With rev-vdW-DF2, we obtain for a 6-atom Al cluster on the hydroxylated α-Al₂O₃(0001) surface (bridging OH density 15.3 nm⁻²) (most stable configuration found, no reaction with the surface) (remark: the same calculation in r2SCAN+rVV10 missed its lab check; may include a change of the surface itself; rests on an intact structure that is metastable against reacting with the surface) an adatom detachment energy (one atom, final state an isolated adatom) of 1.62 eV.

With DFT-PBEsol, we obtain for a 6-atom Pd cluster on bare TiN(111), ending in Ti (lowest form found, unreacted with the surface) (remark: the same calculation in r2SCAN+rVV10 missed its lab check; includes a change of the slab's own moment; a larger cell may hold a lower, longer shape; the program warned about an electronic state; the slab's magnetism may be an artefact) an adatom detachment energy (one atom, final state an isolated adatom) of 0.50 eV.

Calculations on 5-atom Ag cluster on H-passivated Si(111) with one H per surface Si atom (most stable configuration found, no reaction with the surface) with DFT-PBEsol (remark: the same calculation in r2SCAN+rVV10 missed its lab check; rests on an intact structure that is metastable against reacting with the surface; the flat form isn't level) yield an adatom detachment energy (one atom, final state an isolated adatom) of 1.18 eV.

Calculations on Ti3 cluster on freestanding monolayer MoS₂ with one in 16 top S atoms missing (most stable configuration found, no reaction with the surface) with DFT-PBEsol (remark: the same calculation in r2SCAN+rVV10 missed its lab check; each separated part has a vacancy of its own; rests on an intact structure that is metastable against reacting with the surface; a cluster reacted with the surface in this method; the heaped form may be barely stable, or a saddle; the flat form isn't level) yield an adatom detachment energy (one atom, final state an isolated adatom) of -1.66 eV.